According to rev-vdW-DF2, the formation of one gas-phase Hf<sub>2</sub>Cl<sub>8</sub> molecule from 2 formula units of solid HfCl<sub>4</sub> (1D chain structure, P2/c, 2 f.u. per primitive cell) (remark: this method missed its lab check on differences between like compounds) has a ΔZPE of sublimation of -3.6 kJ mol⁻¹.
According to transition-state theory on r²SCAN+rVV10, dichlorobis(cyclopentadienyl)hafnium adsorbed on a full inhibitor layer of (dimethylamino)trimethylsilane (bound by SiMe3(NMe2) + H* → SiC3H9* + C2H7N; 2.8 per nm²), less one molecule per cell, on amorphous SiO<sub>2</sub> film surface with an areal OH density of 4.1/nm² (1.45 nm² supercell, gas pressure 10 Pa) (remark: not checked against measurements; one patch of a glass that a learned potential made; the slab has a lower form; with estimated vibrations) has a log10 θ<sub>eq</sub> of the intact molecule at 250 °C, neglecting reactions of -6.5.
According to rev-vdW-DF2//r²SCAN+rVV10, BuNH2 adsorbed on Si(100)-(2×1), with one OH and one H on each dimer, and every OH on the same side of the row (molecular adsorption, coverage 0.85 nm⁻²) (remark: not checked against measurements) has an E<sub>ads</sub> (negative for stable adsorption) of -0.93 eV.
At the HSE06 + Boltzmann transport with a constant relaxation time level, alpha-AuSe (space group C2/m) (r2SCAN structure, axes b < c < a) (remark: the same calculation in r2SCAN missed its lab check on Hall coefficients for a constant mean free path; without dispersion, so weakly bound layers or chains may lie too far apart; its Fermi surface is small, so slight doping could change this greatly; a component's sign depends on the scattering that is assumed; so anisotropic that a polycrystal's value can lie far from the mean; numerically unsure, as it hardly conducts in one direction) shows an orientation-averaged normal Hall coefficient at 295 K (low field, negative for n-type conduction) of -19.6 ×10⁻¹⁰ m³/C.
According to RPBE on r²SCAN+rVV10 geometries, single Sr atom on freestanding graphene with a divacancy whose 4 edge carbons each bind a single H (remark: not checked against measurements) has a cross-layer diffusion barrier starting at the landing site of 3.00 eV and a barrier to cross the sheet from its most stable binding site of 3.07 eV.
At the PBEsol level, the solute Mo on the (100) surface of copper (space group No. 225) (unreconstructed vicinal (9 -1 1) surface, steps along [011], terrace width 11.4 Å, one Mo per 7.6 Å of step length, Mo substituting for a surface-layer Cu atom in the middle of the terrace) shows a local magnetic moment on Mo of 1.9 Bohr magnetons.
At the r²SCAN-D4//ωB97X-D3(BJ) level, the gas-phase ion-pair formation e⁻ + C3F8 → i-C3F7⁺ + F⁻ + e⁻ (parent molecule: octafluoropropane) (remark: not checked against measurements) shows a thermodynamic threshold energy at 0 K of 11.56 eV.
At the r²SCAN-D4//ωB97X-D3(BJ) level, gaseous Y(OMe)3 (name: trimethoxoyttrium) (remark: not checked against measurements) shows an ionization energy without geometry relaxation of 8.25 eV, an adiabatic IE of 8.32 eV, an electron affinity (vertical) of 0.37 eV, an electron affinity (adiabatic) of 0.54 eV and a VDE (anion) of 0.69 eV.